Simulation summary

At the DFT (PBE) level, the (110) surface plane of fluorite-type Al2Pt (Fm-3m, #225) (10.4 Å thick layer) shows an electronic DOS in a window of about ±0.2 eV centered on the Fermi energy of 0.458 states/eV per atom.